r2SCAN gives the Cu7Ag(001) surface (space group Pmmm, No. 47) (half a layer of Ag termination above Cu) an Ag surface-atom displacement along the outward normal, referenced to the slab center of -0.14 Å. r2SCAN predicts that the MgAg3Zn4(001) surface (space group Immm, No. 71) (half a layer of Zn termination above AgZn) has an electron work function of 4.09 eV. r²SCAN+rVV10 predicts that a neutral vacant O site (Va_O) in ZrW2O8 (space group P-3m1, No. 164) (2d position, fractional coordinates 1/3, 2/3, 0.63, oxygen-rich environment) has a formation energy before relaxation of 5.54 eV and a change in total magnetization of 0.0 μ_B. r²SCAN with HSE06 band edges gives a Bi-for-Si substitution (Bi_Si) in quartz (SiO2) (space group P3_221, No. 154) (growth conditions giving the lowest defect formation energy) a ΔH_f (E_F = E_VBM + E_g/2) of 2.92 eV.